First-principles data

Ta2TiMoSi4 [Pmm2, orthorhombic], -0.5% uniaxial strain along [010] | LDA | calculated E_gap 0.00 eV
LaFeIrSi2 [I-4m2, tetragonal] | r2SCAN | calculated E_gap 0.00 eV
Be2Si2BiAs3 [C2, monoclinic] | HSE06 | calculated E_gap 1.09 eV
1T-PtS2 | r2SCAN+D3(BJ) | calculated E_gap 0.76 eV; vs observed: band gap = 0.95 eV (layer-type structure)
PtFe6Ni7 [P4/mmm] | HLE17 | calculated E_gap 0.00 eV
Sc6TeO12 [R-3, rhombohedral], at 4 GPa | evGW@r2SCAN | calculated E_gap 6.93 eV
SnAs4Se7 [P-3m1, trigonal], +2.4% uniaxial strain along [11-20] | HSE06 | calculated E_gap 0.37 eV
La2Mg6SiGe [Amm2, orthorhombic] | HSE06 | calculated E_gap 0.00 eV